formula  system  functional  remark  result
substitutional H on the Ti site 4.5 Å below the Si-terminated C49-TiSi2(021) surface  axes a < c < b, H sits at the side of the vacancy, whose formation is included  rev-vdW-DF2  this method missed its lab check on pure metals; the real surface would probably be partly covered by its own adatoms  substitution energy (H taken from gaseous ½ H2, Ti returned to solid Ti) 3.69 eV
H in place of one Ru atom 4.2 Å below the Ru(0001) surface  H sits at the side of the vacancy, whose formation is included  r2SCAN+rVV10 on rescaled rev-vdW-DF2 geometries  the same calculation in rev-vdW-DF2 missed its lab check on pure metals  substitution energy (H taken from gaseous ½ H2, Ru returned to solid Ru) 2.59 eV
Hf in place of one Si atom in the top plane of the Si/Ti-terminated TiSi(210) surface  axes b < c < a  RPBE on rescaled rev-vdW-DF2 geometries  the same calculation in rev-vdW-DF2 missed its lab check on pure metals  substitution energy (Hf taken from solid Hf, Si returned to solid Si) 2.66 eV; segregation energy (from the like site 5.0 Å deep, negative if this site is favored) -0.78 eV